compound, system, functional, remark, result
Mo(110) (clean surface), "reaction [CH3S]* + MoO2Cl2 → Cl* + [CH3S]MoO2Cl at a full inhibitor layer of methanethiol (bound by MeSH → CH3S* + ½ H2; 7.8 per nm²), 1.54 nm² supercell", rev-vdW-DF2//r2SCAN+rVV10, "not checked against measurements; an unconfirmed saddle; the adsorbed precursor is ionized, so this holds only at about one per cell", E_a from the adsorbed state 1.84 eV
otherwise hydrogen-covered silicon (110) surface, "reaction SiH2Cl* + H* → SiH2* + HCl(g) (elimination from an adsorbed fragment; the group's Cl leaves with the other site's H, and its Si atom bonds to that site) at two bonded surface atoms (Si-SiH2Cl and Si-H), 1.25 nm² surface cell", ωB97M-V//r2SCAN+rVV10 with a CCSD(T) cluster correction, not checked against measurements; a lower path may exist, forward activation energy 3.24 eV; activation energy of the reverse reaction starting from the adsorbed products 0.81 eV
Cu(111) (clean surface), "reaction C2H5O* → C2H5* + O* at a full inhibitor layer of ethanol (bound by EtOH → C2H5O* + ½ H2; 4.7 per nm²), 1.48 nm² supercell", r2SCAN+rVV10, this method missed its lab check on layers' densities and losses, barrier height 1.84 eV
a-SiO₂ with a surface Si-CH₃ concentration of 4.1 × 10¹⁴ cm⁻², "etch step (*O)3Si(CH3) + HF(g) + HF(g) → (*O)2SiF(CH3) + *OH + HF(g) (HF breaking the Si-O back bond, with a second HF as the proton's relay), Si center with bond distances of 1.61, 1.64 and 1.66 Å to O and 1.84 Å to C before reaction, 1.66 Å bond cleaved, 1.45 nm² simulation cell", rev-vdW-DF2//r2SCAN+rVV10, r2SCAN+rVV10 missed its lab check on barriers; may include the release of crowding strain; one patch of a glass that a learned potential made; one site of one small amorphous model, energy barrier from the adsorbed reactants to the transition state 0.99 eV; transition-state energy relative to the separated reactants 0.08 eV; reverse barrier height measured from the adsorbed product state 2.02 eV
"germanium monolayer on silicon (001)-(2×1), hydrogen-passivated away from the reaction site", "reaction SnH2* → Sn* + H2(g) (elimination from an adsorbed fragment; the group's H leaves with one of its own H atoms) bridging neighbouring atoms of two dimers in one row (Ge and Ge), 2.36 nm² surface cell", r2SCAN+rVV10, not checked against measurements, forward activation energy 1.55 eV; activation energy of the reverse reaction starting from the adsorbed products 1.11 eV
amorphous HfO₂ surface with an OH density of 6.7 nm⁻², "reaction C3H9Si* + H2O → C3H10OSi + H* at a full inhibitor layer of chlorotrimethylsilane (bound by SiMe3Cl + H* → SiC3H9* + HCl; 2.5 per nm²), 1.19 nm² supercell", HSE06-D3(BJ)//r2SCAN+rVV10, r2SCAN+rVV10 missed its lab check on layers' densities and losses; one patch of a glass that a learned potential made, "E_a from the adsorbed state 2.09 eV; transition-state energy relative to the separated reactants 1.20 eV; ΔE, separated reactants → adsorbed products -0.29 eV; net reaction energy with reactants and products at infinite separation 0.58 eV; ΔE_des (gaseous product) 0.87 eV"
amorphous Al₂O₃ surface with an OH density of 7.2 nm⁻², "reaction O-H* + Si3H8 → O-SiH(SiH3)2* + H2, 1.11 nm² supercell", optB88-vdW//r2SCAN+rVV10, r2SCAN+rVV10 missed its lab check on barriers; a higher saddle may lie on the way; includes a surface proton's move; one patch of a glass that a learned potential made; other bonds change too; the slab has a lower form, E_a from the adsorbed state 1.07 eV
Pt(111) with 3.7 Cl per nm² on its terrace, "etch step *PtCl3 + *Cl → PtCl4(g) (the Pt is an adatom, and takes Cl from the terrace), 1.07 nm² cell", RPBE//r2SCAN+rVV10, not checked against measurements; a higher saddle may lie on the way; its electronic state is in doubt, "barrier height 0.48 eV; E_a,rev (from the adsorbed products) 0.18 eV"
"Cl-terminated Ge(100)-(2×1), one Cl per dimer atom", "etch step (*Ge)2(*GeCl)GeCl + HCl(g) → (*Ge)(*GeCl)GeCl2 + *GeH (HCl breaking the Ge-Ge back bond), 1.28 nm² surface cell", rev-vdW-DF2//r2SCAN+rVV10, r2SCAN+rVV10 missed its lab check on barriers, "intrinsic activation energy (relative to the adsorbed reactant) 1.46 eV; transition-state energy relative to the separated reactants 1.32 eV; energy barrier for the back reaction 0.96 eV; overall barrier height, max(E_j − E_i) for state j after state i 1.46 eV"
β-Si3N4(0001) with 6.0 NH2 and 6.0 NH per nm², "reaction N-H* + N-SiCl3* → (N)2SiCl2* + HCl (later ligand exchange; following N-H* + SiCl4 → N-SiCl3* + HCl; the grafted Si is bonded to one NH of the surface), 1.50 nm² cell", ωB97M-V//r2SCAN+rVV10, r2SCAN+rVV10 missed its lab check on barriers, forward activation energy 2.10 eV; activation energy of the reverse reaction starting from the adsorbed products 1.75 eV
amorphous Ta2O5 with 4.7 OH per nm², "reaction BuPO3H2 → O2P(OH)Bu* + H* (by O-H scission; BuPO3H2 = butylphosphonic acid), 1.27 nm² cell", HSE06-D3(BJ)//r2SCAN+rVV10, r2SCAN+rVV10 missed its lab check on barriers; one patch of a glass that a learned potential made; the slab has a lower form, E_a from the adsorbed state 0.27 eV; transition-state energy relative to the separated reactants -2.01 eV
W(110) (clean surface), "reaction HfCpCl3 → C5H4Cl3Hf* + H* (by C-H scission; HfCpCl3 = trichloro(cyclopentadienyl)hafnium), 1.13 nm² supercell", RPBE//r2SCAN+rVV10, r2SCAN+rVV10 missed its lab check on barriers; a lower path may exist; the adsorbed molecule has a nearly broken bond, E_a from the adsorbed state 0.78 eV
amorphous TiO₂ surface with an OH density of 4.1 nm⁻², "reaction C6H11O* + H2 → C6H12O + H* at a full inhibitor layer of 3-hexyne (bound by hexyne + H* → C6H11*; 2.7 per nm²), 1.46 nm² supercell", optB88-vdW//r2SCAN+rVV10, r2SCAN+rVV10 missed its lab check on layers' densities and losses; one patch of a glass that a learned potential made, "E_a from the adsorbed state 1.64 eV; transition-state energy relative to the separated reactants 1.54 eV; ΔE, separated reactants → adsorbed products 1.27 eV; net reaction energy with reactants and products at infinite separation 2.37 eV; ΔE_des (gaseous product) 1.10 eV"
otherwise clean GaAs(001)-β2(2×4), "reaction Ga(CH3)2* → GaCH3* + CH3* (decomposition of an adsorbed fragment; the group's CH3 moves to a surface Ga atom that is two bonds from its site, and its Ga atom bonds to a surface As atom that is bonded to its site) at a threefold atom at the trench's edge and the dimer atom that it bears (Ga-CH3 and As-Ga(CH3)2), 2.55 nm² cell", rev-vdW-DF2//r2SCAN+rVV10, r2SCAN+rVV10 missed its lab check on barriers; the surface rearranged as it relaxed, forward activation energy 1.22 eV; activation energy for the back reaction 0.85 eV
F-terminated wurtzite ZnO(101̄0) with 11.9 F/nm², "ligand transfer F* + Hacac → acac* + HF, which hands acac to a top Zn atom (originally bonded to 4 F and 1 O), 1.34 nm² surface cell", ωB97M-V//r2SCAN+rVV10, "r2SCAN+rVV10 missed its lab check on barriers; a higher saddle may lie on the way; the surface is metastable, as it has a lower form", "intrinsic activation energy (relative to the adsorbed reactant) 0.58 eV; transition-state energy relative to the separated reactants -0.65 eV; E_a,rev (from the adsorbed products) 0.04 eV; E_a,overall (largest rise from any state to a later one, incl. desorption) 0.68 eV"